First-principles data

tetragonal magnesium hydride (110) on top of cubic zinc diselenide (110), coincidence cell 2 by r²SCAN+rVV10 => interface separation energy 0.974 J m⁻², d_min (film–substrate) 1.48 Å, interfacial dipole energy -0.542 eV
cubic lead telluride (110) covered by cubic SiGe(110) by r²SCAN+rVV10 with HSE06 band edges => valence band lineup (SiGe measured from PbTe) 0.209 eV, conduction band lineup (SiGe measured from PbTe) 0.831 eV
X1-La2SiO5(010) on top of rock-salt terbium nitride (100) by r²SCAN+rVV10 => interface separation energy 0.798 J m⁻², d_min (film–substrate) 2.28 Å, interfacial dipole energy 0.111 eV
orthorhombic tantalum(V) nitride (001) on top of cubic indium arsenide (110) by r²SCAN+rVV10 => interface separation energy 0.719 J m⁻², d_min (film–substrate) 2.26 Å, interfacial dipole energy -0.226 eV
orthorhombic Na3AgO2(011) on top of tetragonal copper gallium diselenide (101), coincidence cell 2 by r²SCAN+rVV10 => interface separation energy 1.38 J m⁻², d_min (film–substrate) 1.84 Å, interfacial dipole energy -2.71 eV
Al3Hf/amorphous hafnium silicate interface by r2SCAN (remark: a learned potential made the glass) => electrode work function (WF) after interface cleavage 4.15 eV, W_sep (unrelaxed) 1.13 J m⁻²
α-Ta(110) on top of ε-ZnO2H2(001) by r²SCAN+rVV10 => d_min (film–substrate) 2.11 Å, interfacial dipole energy 0.369 eV
C2/m NbAs2(20-1) on Cmcm ZrSi2(001), fit 3 by r²SCAN+rVV10 => interface separation energy 1.88 J m⁻², d_min (film–substrate) 2.32 Å, contact potential Vc 0.635 eV
interface between iridium monosilicide and cadmium telluride (110) by r2SCAN => energy per unit interface area 1.63 J m⁻²
Al0.25Ga0.75Sb/Al0.375Ga0.625As0.375Sb0.625 heterojunction on a (001) GaSb substrate by HSE06 with spin–orbit coupling => valence band lineup (Al0.25Ga0.75Sb measured from Al0.375Ga0.625As0.375Sb0.625) 0.137 eV, calculated band gap Eg of Al0.25Ga0.75Sb 0.880 eV
Li4TaNb3O12 in R3 by r2SCAN => compression modulus 121 GPa
C2/m TaTe2(20-1) on R-3 La4Ti3O12(01-12) by r²SCAN+rVV10 (remark: this method failed a lab check: work of separation) => interface separation energy 0.403 J m⁻²
hexagonal molybdenum ditelluride (0001) covered by rhombohedral AgScO2(0001) by r²SCAN+rVV10 with HSE06 band edges => valence band lineup (AgScO2 measured from MoTe2) 0.471 eV, conduction band lineup (AgScO2 measured from MoTe2) 2.78 eV
tetragonal tin dioxide (100) covered by tetragonal barium titanate (110) by r²SCAN+rVV10 with HSE06 band edges => valence band lineup (BaTiO3 measured from SnO2) 0.580 eV, conduction band lineup (BaTiO3 measured from SnO2) 1.01 eV
spinel silver molybdate (110) on top of cubic cadmium telluride (110) by r²SCAN+rVV10 => interface separation energy 0.602 J m⁻², d_min (film–substrate) 2.20 Å, interfacial dipole energy 0.514 eV
tantalum nitride (11-20) [P-6m2] on top of rhombohedral alumina(01-12) by r²SCAN+rVV10 => d_min (film–substrate) 2.03 Å, interfacial dipole energy 1.04 eV
Mn5Si3-type Zr5Si3 in P6_3/mcm by r2SCAN => shear modulus 88 GPa, elastic modulus (E) 217 GPa; vs expt.: Young's modulus 220 GPa
orthorhombic Sr3P4(100) on top of hexagonal molybdenum diselenide (0001) by r²SCAN+rVV10 => interface separation energy 0.223 J m⁻², d_min (film–substrate) 3.24 Å, interfacial dipole energy -0.375 eV
yttrium(III) fluoride in P-3c1 by r2SCAN => epitaxial strain on 4H-SiC(0001) at the optimal symmetry-conserving lattice match 9.0 %, MCIA on 4H-SiC(0001) (mismatch ≤ 2%) 156 Å², epitaxial strain on 4H-SiC(0001) at the optimal symmetry-conserving simple lattice match 9.0 %, in-plane strain for the closest simple match to a 4H-SiC(0001) substrate 9.0 %
α-Al(100) on top of hexagonal SrAgP(10-12) by r²SCAN+rVV10 => d_min (film–substrate) 2.44 Å, interfacial dipole energy 1.12 eV
tetragonal TiAlN2(001) [rock salt (100)] on top of tetragonal copper cadmium tin sulfide (001) by r²SCAN+rVV10 (remark: this method failed a lab check: work of separation) => interface separation energy 1.84 J m⁻²
monolayer WSSe (S side down) on Al(100) by r²SCAN+rVV10 => Wad (unrelaxed) 0.389 J m⁻², interface distance d 3.13 Å, WF of the contact 4.40 eV, change in E_vac after adding the 2D layer -0.552 eV
P4/mmm TiAl(001) on Ia-3 Y2O3(110) by r²SCAN+rVV10 (remark: this method failed a lab check: work of separation) => interface separation energy 1.87 J m⁻²
monolayer WSi2N4 stacked on monolayer PbBi2Te4 by r²SCAN+rVV10 with HSE06 band edges (remark: this method failed a lab check: barrier for holes) => valence band lineup (PbBi2Te4 measured from WSi2N4) 0.149 eV